Simulation summary

[r²SCAN] Ba₂LaNbO₆ (C2/m, no. 12), substitutional indium on the niobium site, 1 of 4 replaced: net spin moment of the cell = 2 μB, largest spin moment on one atom = 0.237 μB
[r²SCAN] BPSe₄ (I4̄, no. 82), neutral hydrogen interstitial, periodic cell with 30 atoms: net spin moment of the cell = 1 μB, largest spin moment on one atom = 0.207 μB
[PBEsol] Y2Si2O7 (P21/m), Br substituting for O (site 3 of 5), 1 in 28: net spin moment of the cell = 1 μB, largest spin moment on one atom = 0.055 μB
[v2-sregTM] La₂VPt₃Si₄ (P4̄m2, no. 115), substitutional zinc on the silicon site (site 2 of 3), 1 of 16 replaced (remark: doubtful): net spin moment of the cell = 7.287 μB